DFT results

r2SCAN+D4 gives K2HSBr(010) (P2_1/m) (t_film = 12.0 Å) an E_surf of 0.28 J/m^2.

LDA gives Cu3Ni7(100) (C2/m) (t_film = 12.3 Å) (remark: doubtful: it includes the strain energy of another functional's geometry) an E_surf of 2.97 J/m^2.

PBEsol predicts that ordered Na0.5Li0.5BeP(11-20) (P-3m1) (t_film = 7.3 Å) has an E_surf of 0.78 J/m^2.

r²SCAN predicts that the (110) surface of Cu2SnSSe2 (Cmc21) (17.6 Å film) has an E_surf of 0.38 J/m^2.

BLYP predicts that the (100) surface of CaRuSn (P4/nmm) (6.8 Å film) (remark: doubtful: it includes the strain energy of another functional's geometry) has an E_surf of 0.79 J/m^2.

SCAN+rVV10 predicts that ZnMg2S2Se(110) (Cmc2_1) (t_film = 18.0 Å) (remark: doubtful: it includes the strain energy of another functional's geometry) has an E_surf of 0.59 J/m^2.

PET-MAD-S 1.6+D3(BJ) (machine-learned potential) gives the (110) facet of strontium boride (SrB6) (Pm-3m) (t_film = 5.9 Å) an E_surf of 3.48 J/m^2.

TM predicts that the (100) surface of Zr2CSi (Pmn21) (4.8 Å film) (remark: doubtful: it includes the strain energy of another functional's geometry) has an E_surf of 2.17 J/m^2.

optPBE-vdW gives CsCl-type CuGd(110) (t_film = 9.7 Å) (remark: doubtful: it includes the strain energy of another functional's geometry) an E_surf of 1.03 J/m^2.

HSE06 predicts that the (110) surface of ZrCu2In (Fm-3m) (4.5 Å film) (remark: doubtful: it includes the strain energy of another functional's geometry) has an E_surf of 1.43 J/m^2.

PBEsol predicts that the (110) surface of Y5Ir4In (P4/mmm) (7.1 Å film) has an E_surf of 1.34 J/m^2.

r²SCAN predicts that Al2Ag2La(100) (I4/mmm) (t_film = 9.0 Å) has an E_surf of 1.21 J/m^2.

rev-vdW-DF2 gives Rh8Cr(110) (I4/mmm) (t_film = 11.3 Å) (remark: doubtful: it includes the strain energy of another functional's geometry) an E_surf of 2.71 J/m^2.

PET-OMat-S (machine-learned potential) gives Al2FeSc(110) (P4/mmm) (t_film = 6.2 Å) an E_surf of 1.42 J/m^2.

r²SCAN predicts that Pb2Pd(100) (I4/mcm) (t_film = 10.3 Å) has an E_surf of 0.53 J/m^2.

r²SCAN predicts that ThNa2F6(11-20) (P-31m) (t_film = 5.6 Å) has an E_surf of 0.36 J/m^2.